First-principles data

r2SCAN predicts that In at infinite dilution in hexagonal MoN (molybdenum nitride) (space group P6<sub>3</sub>/mmc) (remark: it replaces Mo) has a heat of solution at saturation of 2.95 eV and a change of volume of 6.3 Å³ per solute atom.
r²SCAN with HSE06 band edges predicts that a H<sub>i</sub> center in 4H-AlN (at the allowed chemical potentials that minimize its formation energy) has a formation energy with Fermi level in mid gap of 2.29 eV.
r2SCAN gives the monoclinic Ba<sub>6</sub>Si<sub>2</sub>O (001) surface (space group P2<sub>1</sub>/c) (2 Ba termination above Ba) a work function of 2.22 eV.
HSE06 gives interstitial Hf in Er2HfS5 (space group Pnma) (remark: further charges may be stable; 4f levels left out) a transition level above valence band (+4/+3) of 0.93 eV, a transition level below conduction band (+4/+3) of 1.14 eV, a transition level above valence band (+3/+2) of 1.16 eV, a transition level below conduction band (+3/+2) of 0.92 eV, a transition level above valence band (+2/+1) of 1.59 eV and a transition level below conduction band (+2/+1) of 0.49 eV.
r²SCAN with HSE06 band edges gives an O<sub>i</sub> center in monoclinic HfO<sub>2</sub> (space group P2<sub>1</sub>/c) (at the allowed chemical potentials that minimize its formation energy) a formation energy with Fermi level at valence band top (charge +2) of 1.33 eV, a formation energy with Fermi level at valence band top (charge +1) of 1.94 eV, a formation energy with Fermi level at valence band top (charge 0) of 2.94 eV, a formation energy with Fermi level at valence band top (charge -1) of 5.54 eV and a formation energy with Fermi level at valence band top (charge -2) of 7.58 eV.
r2SCAN predicts that a (101)-oriented surface of tetragonal Y<sub>4</sub>In<sub>2</sub>O (yttrium indium oxide) (space group I4/mmm) (YO termination above Y) has a work function of 2.47 eV.
HSE06 gives Mn on Ga's site next to a vacancy of N in wurtzite GaN (space group P63mc) a binding energy (positive if they attract) (Fermi level at the valence band's top) of -0.65 eV, a binding energy (positive if they attract) (Fermi level at mid-gap) of 1.26 eV, a binding energy (positive if they attract) (Fermi level at the conduction band's bottom) of 1.27 eV and a binding energy (positive if they attract) (between neutral defects) of 2.75 eV.
r²SCAN+rVV10 with HSE06 band edges gives a S<sub>W</sub> center in orthorhombic ordered W<sub>0.5</sub>Mo<sub>0.5</sub>S<sub>2</sub> (space group Amm2) a unpaired electrons (charge 0) of 0.00, a unpaired electrons (charge -1) of 1 and a unpaired electrons (charge -2) of 0.00.
r²SCAN+rVV10 with HSE06 band edges gives a Sn<sub>In</sub> center in orthorhombic InAsS<sub>3</sub> (space group Pnma) a transition level above valence band (+1/0) of 1.64 eV and a transition level below conduction band (+1/0) of 0.02 eV.
HSE06 gives the tetragonal GdZnAsO (101) surface (space group P4/nmm) (Gd termination above ZnO, from the bulk band edges) an ionization potential of 3.24 eV.
r2SCAN predicts that hollandite BaRu<sub>6</sub>O<sub>12</sub> (space group P4/n) has a nearest neighbours (Ru–O) of 1.90 Å and a nearest neighbours (Ba–O) of 2.72 Å.
r2SCAN gives a V<sub>O</sub> (q = 0) center in perovskite YGaO<sub>3</sub> (O-rich growth conditions, 4c site at fractional coordinates (0.47, 0.25, 0.61)) a unrelaxed formation energy of 6.03 eV and a change of net moment of 0.0 μB.
r²SCAN+rVV10 gives a (0001)-oriented surface of sulphotsumoite (Bi<sub>3</sub>Te<sub>2</sub>S) (S termination above Bi) a surface energy of 0.15 J/m².
r2SCAN predicts that rhombohedral Ba<sub>3</sub>Mn<sub>2</sub>IrO<sub>9</sub> (barium manganese iridium oxide) (space group R-3m) has a nearest neighbours (Mn–O) of 1.92 Å, a nearest neighbours (Ir–O) of 2.00 Å and a nearest neighbours (Ba–O) of 2.83 Å.
r²SCAN with HSE06 band edges predicts that N on O's site in Na3Ag3W2O6F6 (space group R-3) (in equilibrium with the phases into which the crystal would decompose) has a formation energy with Fermi level at valence band top (charge 0) of 4.24 eV and a formation energy with Fermi level at valence band top (charge -1) of 5.74 eV.
DD-RSH-CAM gives a Li<sub>Zn</sub> center in tetragonal BaLa<sub>2</sub>ZnO<sub>5</sub> (barium lanthanum zinc oxide) (space group I4/mcm) a transition level above valence band (+1/-1) of 1.59 eV and a transition level below conduction band (+1/-1) of 4.19 eV.